Computed values

DFT-r2SCAN run on Si3Ge (P-4m2) with As on 6.25% of the Ge sites (7.5×10²⁰ cm⁻³), ordered alloy, periodic array of neutral dopants, at the undoped r2SCAN lattice, no spin-orbit coupling (remark: not checked against measurements) finished: doping-induced valence band edge shift (aligned at the host cores) = -0.058 eV, valence-band-edge spectral weight after doping = 99 %, As contribution to the valence band maximum = 1.5 %, EC(doped) − EC(undoped) with the host cores aligned = -0.110 eV, unfolded spectral weight of the conduction band minimum = 94 %, fraction of the conduction band edge state on arsenic = 5.3 %
TASK on r²SCAN geometries run on β-Ga2O3 (C2/m) containing Sn_Ga defects at 9.5×10²⁰ cm⁻³ (2.5% of all Ga sites), periodic supercell, dopant charge state q = 0, site next to 6 O, undoped r2SCAN cell parameters, SOC not included (remark: not checked against measurements) finished: doping-induced valence band edge shift (aligned at the host cores) = -0.039 eV, valence-band-edge spectral weight after doping = 97 %, Sn contribution to the valence band maximum = 0.0 %, EC(doped) − EC(undoped) with the host cores aligned = -0.138 eV, unfolded spectral weight of the conduction band minimum = 98 %, fraction of the conduction band edge state on tin = 3.8 %
LAK on r²SCAN geometries run on heavily gallium-doped Si3Ge (P-4m2) with 12.5% germanium-site substitution (1.5×10²¹ cm⁻³), ordered alloy, periodic dopants in charge state q = 0, undoped lattice parameters from r2SCAN, w/o SOC (remark: not checked against measurements) finished: doping-induced valence band edge shift (aligned at the host cores) = 0.203 eV, valence-band-edge spectral weight after doping = 94 %, Ga contribution to the valence band maximum = 7.6 %, EC(doped) − EC(undoped) with the host cores aligned = 0.133 eV, unfolded spectral weight of the conduction band minimum = 96 %, fraction of the conduction band edge state on gallium = 3.5 %
r²SCAN on r²SCAN+rVV10 geometries run on hexagonal 2H-MoSe2 (P63/mmc) with Se sites 2.08% occupied by Cl (6.7×10²⁰ dopants/cm³), layered crystal in bulk form, neutral dopant superlattice, r2SCAN+rVV10 cell parameters of the undoped host, SOC excluded (remark: not checked against measurements) finished: doping-induced valence band edge shift (aligned at the host cores) = -0.023 eV, valence-band-edge spectral weight after doping = 99 %, Cl contribution to the valence band maximum = 0.2 %, EC(doped) − EC(undoped) with the host cores aligned = -0.051 eV, unfolded spectral weight of the conduction band minimum = 93 %, fraction of the conduction band edge state on chlorine = 1.6 %
LAK on r²SCAN geometries run on ZnO:Zr (P6_3mc, N_Zr = 8.8×10²⁰ cm⁻³, substitutional on 2.08% of the Zn sublattice), periodic dopants in the neutral charge state, lattice vectors of the r2SCAN-relaxed undoped host, spin-orbit effects omitted (remark: not checked against measurements) finished: doping-induced valence band edge shift (aligned at the host cores) = -0.010 eV, valence-band-edge spectral weight after doping = 86 %, Zr contribution to the valence band maximum = 0.1 %, EC(doped) − EC(undoped) with the host cores aligned = -0.016 eV, unfolded spectral weight of the conduction band minimum = 98 %, fraction of the conduction band edge state on zirconium = 0.8 %
DFT-r2SCAN run on Si3Ge (P-4m2) with Sb on 0.694% of the Si sites (2.5×10²⁰ cm⁻³), ordered alloy, periodic array of neutral dopants, site beside 2 Si and 2 Ge, at the undoped r2SCAN lattice, site symmetry mm2, no spin-orbit coupling (remark: not checked against measurements; another form is close in energy, and other methods may prefer it) finished: doping-induced valence band edge shift (aligned at the host cores) = -0.013 eV, valence-band-edge spectral weight after doping = 99 %, Sb contribution to the valence band maximum = 0.7 %, EC(doped) − EC(undoped) with the host cores aligned = -0.026 eV, unfolded spectral weight of the conduction band minimum = 100 %, fraction of the conduction band edge state on antimony = 1.4 %
DFT-r2SCAN run on β-Ga2O3 (C2/m) containing Zr_Ga defects at 9.5×10²⁰ cm⁻³ (2.5% of all Ga sites), periodic supercell, dopant charge state q = 0, site next to 6 O, undoped r2SCAN cell parameters, SOC not included (remark: not checked against measurements) finished: doping-induced valence band edge shift (aligned at the host cores) = -0.040 eV, valence-band-edge spectral weight after doping = 96 %, Zr contribution to the valence band maximum = 0.0 %, EC(doped) − EC(undoped) with the host cores aligned = 0.040 eV, unfolded spectral weight of the conduction band minimum = 97 %, fraction of the conduction band edge state on zirconium = 0.5 %
TASK on r²SCAN geometries run on Ge (Fd-3m) with N on 1.85% of the Ge sites (8.1×10²⁰ cm⁻³), periodic array of neutral dopants, at the undoped r2SCAN lattice, no spin-orbit coupling, conduction band edge taken at L (remark: not checked against measurements) finished: doping-induced valence band edge shift (aligned at the host cores) = -0.075 eV, valence-band-edge spectral weight after doping = 92 %, N contribution to the valence band maximum = 1.7 %
TASK on r²SCAN geometries run on InP (F-43m) with Si on 1.56% of the P sites (3.1×10²⁰ cm⁻³), periodic array of neutral dopants, at the undoped r2SCAN+rVV10 lattice, no spin-orbit coupling (remark: not checked against measurements) finished: doping-induced valence band edge shift (aligned at the host cores) = 0.114 eV, valence-band-edge spectral weight after doping = 83 %, Si contribution to the valence band maximum = 5.6 %, EC(doped) − EC(undoped) with the host cores aligned = 0.040 eV, unfolded spectral weight of the conduction band minimum = 98 %, fraction of the conduction band edge state on silicon = 0.3 %
DFT-r2SCAN run on InGaZnO4 (R3m) with Al on 11.1% of the Zn sites (1.4×10²¹ cm⁻³), crystal with Ga and Zn in separate layers, periodic array of neutral dopants, at the undoped r2SCAN lattice, no spin-orbit coupling (remark: not checked against measurements) finished: doping-induced valence band edge shift (aligned at the host cores) = -0.142 eV, valence-band-edge spectral weight after doping = 77 %, Al contribution to the valence band maximum = 0.1 %, EC(doped) − EC(undoped) with the host cores aligned = -0.048 eV, unfolded spectral weight of the conduction band minimum = 100 %, fraction of the conduction band edge state on aluminum = 0.7 %
DFT-r2SCAN run on GaN:Cd (P6_3mc, N_Cd = 9.2×10²⁰ cm⁻³, substitutional on 2.08% of the Ga sublattice), periodic dopants in the neutral charge state, lattice vectors of the r2SCAN-relaxed undoped host, spin-orbit effects omitted (remark: not checked against measurements) finished: doping-induced valence band edge shift (aligned at the host cores) = 0.114 eV, valence-band-edge spectral weight after doping = 74 %, Cd contribution to the valence band maximum = 4.3 %, spin splitting at the top of the valence band (E_minority − E_majority) = 0.070 eV, EC(doped) − EC(undoped) with the host cores aligned = 0.033 eV, unfolded spectral weight of the conduction band minimum = 99 %
LAK on r²SCAN geometries run on P-doped SiGe (F-43m, 6.25% of Ge sites substituted, 1.5×10²¹ cm⁻³), ordered alloy, periodic dopants in charge state q = 0, undoped lattice parameters from r2SCAN, w/o SOC (remark: not checked against measurements) finished: doping-induced valence band edge shift (aligned at the host cores) = -0.119 eV, valence-band-edge spectral weight after doping = 97 %, P contribution to the valence band maximum = 2.1 %, EC(doped) − EC(undoped) with the host cores aligned = -0.114 eV, unfolded spectral weight of the conduction band minimum = 97 %, fraction of the conduction band edge state on phosphorus = 6.2 %
DFT-r2SCAN run on P63mc GaN containing 1.2×10²¹ cm⁻³ of O_N substitutional defects (2.78% of N sites), periodic dopants in the neutral charge state, lattice vectors of the r2SCAN-relaxed undoped host, spin-orbit effects omitted (remark: not checked against measurements) finished: doping-induced valence band edge shift (aligned at the host cores) = -0.054 eV, valence-band-edge spectral weight after doping = 96 %, O contribution to the valence band maximum = 0.4 %, EC(doped) − EC(undoped) with the host cores aligned = -0.186 eV, unfolded spectral weight of the conduction band minimum = 97 %, fraction of the conduction band edge state on oxygen = 2.3 %
HSE06 on r²SCAN geometries run on zinc-blende SiC (3C, F-43m) with 3.12% As substitution on the C sublattice (1.5×10²¹ dopants/cm³), periodic dopants in the neutral charge state, lattice vectors of the r2SCAN-relaxed undoped host, spin-orbit effects omitted (remark: not checked against measurements) finished: doping-induced valence band edge shift (aligned at the host cores) = 0.061 eV, valence-band-edge spectral weight after doping = 90 %, As contribution to the valence band maximum = 7.8 %, EC(doped) − EC(undoped) with the host cores aligned = -0.145 eV, unfolded spectral weight of the conduction band minimum = 99 %, fraction of the conduction band edge state on arsenic = 2.4 %
HSE06 on r²SCAN geometries run on Mg-doped InP (F-43m, 6.1×10²⁰ cm⁻³, 3.12% of In sites substituted), ordered doping with neutral centers, lattice parameters constrained to undoped r2SCAN+rVV10 values, excluding spin-orbit coupling (remark: not checked against measurements) finished: doping-induced valence band edge shift (aligned at the host cores) = 0.051 eV, valence-band-edge spectral weight after doping = 99 %, Mg contribution to the valence band maximum = 0.3 %, EC(doped) − EC(undoped) with the host cores aligned = 0.081 eV, unfolded spectral weight of the conduction band minimum = 98 %, fraction of the conduction band edge state on magnesium = 0.2 %
DFT-r2SCAN run on Ga-doped SiGe (F-43m, 3.7×10²⁰ cm⁻³, 1.56% of Si sites substituted), ordered alloy, periodic dopants in charge state q = 0, undoped lattice parameters from r2SCAN, w/o SOC (remark: not checked against measurements) finished: doping-induced valence band edge shift (aligned at the host cores) = 0.069 eV, valence-band-edge spectral weight after doping = 96 %, Ga contribution to the valence band maximum = 2.4 %, EC(doped) − EC(undoped) with the host cores aligned = 0.029 eV, unfolded spectral weight of the conduction band minimum = 99 %, fraction of the conduction band edge state on gallium = 0.4 %
DFT-r2SCAN run on 0.463 at.% Te-substituted Ge (Fd-3m, impurity density 2.0×10²⁰ cm⁻³), periodic charge-neutral doping, pristine r2SCAN lattice constants, SOC not included, using the L-valley conduction band edge (remark: not checked against measurements; its carriers are neither clearly free nor bound) finished: doping-induced valence band edge shift (aligned at the host cores) = -0.031 eV, valence-band-edge spectral weight after doping = 99 %, Te contribution to the valence band maximum = 0.6 %, spin splitting at the top of the valence band (E_minority − E_majority) = 0.000 eV, EC(doped) − EC(undoped) with the host cores aligned = -0.052 eV, unfolded spectral weight of the conduction band minimum = 95 %
TASK on r²SCAN geometries run on 4H-SiC (P63mc) with Ga on 2.78% of the Si sites (1.3×10²¹ cm⁻³), periodic array of neutral dopants, site beside 4 C (hexagonal), at the undoped r2SCAN lattice, site symmetry 3m, no spin-orbit coupling (remark: not checked against measurements; another form is close in energy, and other methods may prefer it) finished: doping-induced valence band edge shift (aligned at the host cores) = 0.163 eV, valence-band-edge spectral weight after doping = 80 %, Ga contribution to the valence band maximum = 5.4 %, EC(doped) − EC(undoped) with the host cores aligned = 0.099 eV, unfolded spectral weight of the conduction band minimum = 98 %, fraction of the conduction band edge state on gallium = 1.0 %
DFT-r2SCAN run on 1.56 at.% Ga-substituted Si (Fd-3m, impurity density 7.7×10²⁰ cm⁻³), periodic dopants in the neutral charge state, lattice vectors of the r2SCAN-relaxed undoped host, spin-orbit effects omitted (remark: not checked against measurements) finished: doping-induced valence band edge shift (aligned at the host cores) = 0.130 eV, valence-band-edge spectral weight after doping = 94 %, Ga contribution to the valence band maximum = 5.5 %, EC(doped) − EC(undoped) with the host cores aligned = 0.060 eV, unfolded spectral weight of the conduction band minimum = 99 %, fraction of the conduction band edge state on gallium = 1.3 %
TASK on r²SCAN geometries run on B-doped SiGe (F-43m, 6.25% of Si sites substituted, 1.5×10²¹ cm⁻³), ordered alloy, periodic dopants in charge state q = 0, undoped lattice parameters from r2SCAN, w/o SOC (remark: not checked against measurements) finished: doping-induced valence band edge shift (aligned at the host cores) = 0.152 eV, valence-band-edge spectral weight after doping = 99 %, B contribution to the valence band maximum = 3.3 %, EC(doped) − EC(undoped) with the host cores aligned = 0.122 eV, unfolded spectral weight of the conduction band minimum = 99 %, fraction of the conduction band edge state on boron = 1.5 %
TASK on r²SCAN geometries run on P63mc GaN containing 2.7×10²¹ cm⁻³ of Se_N substitutional defects (6.25% of N sites), periodic dopants in the neutral charge state, lattice vectors of the r2SCAN-relaxed undoped host, spin-orbit effects omitted (remark: not checked against measurements; its carriers are neither clearly free nor bound) finished: doping-induced valence band edge shift (aligned at the host cores) = 0.254 eV, valence-band-edge spectral weight after doping = 60 %, Se contribution to the valence band maximum = 24 %
HSE06 on r²SCAN geometries run on Sb-doped Si3Ge (P-4m2, 3.12% of Ge sites substituted, 3.8×10²⁰ cm⁻³), ordered alloy, periodic dopants in charge state q = 0, undoped lattice parameters from r2SCAN, w/o SOC (remark: not checked against measurements) finished: doping-induced valence band edge shift (aligned at the host cores) = -0.020 eV, valence-band-edge spectral weight after doping = 100 %, Sb contribution to the valence band maximum = 1.2 %, EC(doped) − EC(undoped) with the host cores aligned = -0.088 eV, unfolded spectral weight of the conduction band minimum = 97 %, fraction of the conduction band edge state on antimony = 4.3 %
LAK on r²SCAN geometries run on InGaZnO4:Ta (R3m, 25% substitution on the In site, [Ta] = 3.1×10²¹ cm⁻³), Ga/Zn layer-ordered crystal, periodic neutral dopants, pristine r2SCAN cell, no SOC (remark: not checked against measurements) finished: doping-induced valence band edge shift (aligned at the host cores) = 0.051 eV, valence-band-edge spectral weight after doping = 97 %, Ta contribution to the valence band maximum = 0.1 %, spin splitting at the top of the valence band (E_minority − E_majority) = 0.001 eV, EC(doped) − EC(undoped) with the host cores aligned = 0.049 eV, unfolded spectral weight of the conduction band minimum = 89 %
DFT-r2SCAN run on ZnO (P63mc) with Br on 6.25% of the O sites (2.6×10²¹ cm⁻³), periodic array of neutral dopants, at the undoped r2SCAN lattice, no spin-orbit coupling (remark: not checked against measurements) finished: doping-induced valence band edge shift (aligned at the host cores) = 0.012 eV, valence-band-edge spectral weight after doping = 81 %, Br contribution to the valence band maximum = 0.8 %, EC(doped) − EC(undoped) with the host cores aligned = -0.023 eV, unfolded spectral weight of the conduction band minimum = 92 %, fraction of the conduction band edge state on bromine = 1.6 %
DFT-r2SCAN run on 3C-SiC (F-43m) with As on 6.25% of the Si sites (3.0×10²¹ cm⁻³), periodic array of neutral dopants, at the undoped r2SCAN lattice, no spin-orbit coupling (remark: not checked against measurements) finished: doping-induced valence band edge shift (aligned at the host cores) = -0.104 eV, valence-band-edge spectral weight after doping = 99 %, As contribution to the valence band maximum = 1.2 %, EC(doped) − EC(undoped) with the host cores aligned = -0.102 eV, unfolded spectral weight of the conduction band minimum = 99 %, fraction of the conduction band edge state on arsenic = 6.7 %
LAK on r²SCAN geometries run on P-doped SiGe (F-43m, 2.2×10²⁰ cm⁻³, 0.926% of Ge sites substituted), ordered alloy, periodic dopants in charge state q = 0, undoped lattice parameters from r2SCAN, w/o SOC (remark: not checked against measurements) finished: doping-induced valence band edge shift (aligned at the host cores) = -0.018 eV, valence-band-edge spectral weight after doping = 99 %, P contribution to the valence band maximum = 0.3 %, EC(doped) − EC(undoped) with the host cores aligned = -0.030 eV, unfolded spectral weight of the conduction band minimum = 97 %, fraction of the conduction band edge state on phosphorus = 1.6 %
HSE06 on r²SCAN geometries run on Al-doped 4H-SiC (P6₃mc, 3.0×10²¹ cm⁻³, 6.25% of Si sites substituted), periodic supercell, dopant charge state q = 0, h site next to 4 C, undoped r2SCAN cell parameters, site point group 3m, SOC not included (remark: not checked against measurements; another form is close in energy, and other methods may prefer it) finished: doping-induced valence band edge shift (aligned at the host cores) = 0.346 eV, valence-band-edge spectral weight after doping = 76 %, Al contribution to the valence band maximum = 6.0 %, EC(doped) − EC(undoped) with the host cores aligned = 0.126 eV, unfolded spectral weight of the conduction band minimum = 99 %, fraction of the conduction band edge state on aluminum = 1.7 %
TASK on r²SCAN geometries run on B-doped 4H-SiC (P6₃mc, 1.0×10²¹ cm⁻³, 2.08% of Si sites substituted), periodic supercell, dopant charge state q = 0, h site next to 4 C, undoped r2SCAN cell parameters, site point group 3m, SOC not included (remark: not checked against measurements; another form is close in energy, and other methods may prefer it) finished: doping-induced valence band edge shift (aligned at the host cores) = 0.120 eV, valence-band-edge spectral weight after doping = 96 %, B contribution to the valence band maximum = 1.1 %, EC(doped) − EC(undoped) with the host cores aligned = 0.088 eV, unfolded spectral weight of the conduction band minimum = 99 %, fraction of the conduction band edge state on boron = 0.2 %
DFT-r2SCAN run on Ge-doped InP (F-43m, 6.1×10²⁰ cm⁻³, 3.12% of In sites substituted), ordered doping with neutral centers, lattice parameters constrained to undoped r2SCAN+rVV10 values, excluding spin-orbit coupling (remark: not checked against measurements; its carriers are neither clearly free nor bound) finished: doping-induced valence band edge shift (aligned at the host cores) = -0.034 eV, valence-band-edge spectral weight after doping = 99 %, Ge contribution to the valence band maximum = 0.3 %
HSE06 on r²SCAN geometries run on cubic SiC (3C, F-43m) doped with 7.6×10²⁰ cm⁻³ Ge (1.56% of the Si sites), periodic dopants in the neutral charge state, lattice vectors of the r2SCAN-relaxed undoped host, spin-orbit effects omitted (remark: not checked against measurements) finished: doping-induced valence band edge shift (aligned at the host cores) = 0.005 eV, valence-band-edge spectral weight after doping = 99 %, Ge contribution to the valence band maximum = 0.7 %, EC(doped) − EC(undoped) with the host cores aligned = 0.010 eV, unfolded spectral weight of the conduction band minimum = 100 %, fraction of the conduction band edge state on germanium = 1.2 %
HSE06 on r²SCAN geometries run on InAs (F-43m) with Tl on 6.25% of the In sites (1.1×10²¹ cm⁻³), periodic array of neutral dopants, at the undoped r2SCAN+rVV10 lattice, no spin-orbit coupling (remark: not checked against measurements) finished: doping-induced valence band edge shift (aligned at the host cores) = 0.030 eV, valence-band-edge spectral weight after doping = 99 %, Tl contribution to the valence band maximum = 1.9 %, EC(doped) − EC(undoped) with the host cores aligned = -0.070 eV, unfolded spectral weight of the conduction band minimum = 99 %, fraction of the conduction band edge state on thallium = 4.3 %
LAK on r²SCAN geometries run on 4H-SiC (P63mc) with Al on 1.56% of the Si sites (7.6×10²⁰ cm⁻³), periodic array of neutral dopants, site beside 4 C (hexagonal), at the undoped r2SCAN lattice, site symmetry 3m, no spin-orbit coupling (remark: not checked against measurements; another form is close in energy, and other methods may prefer it) finished: doping-induced valence band edge shift (aligned at the host cores) = 0.070 eV, valence-band-edge spectral weight after doping = 91 %, Al contribution to the valence band maximum = 1.6 %, EC(doped) − EC(undoped) with the host cores aligned = 0.040 eV, unfolded spectral weight of the conduction band minimum = 99 %, fraction of the conduction band edge state on aluminum = 0.5 %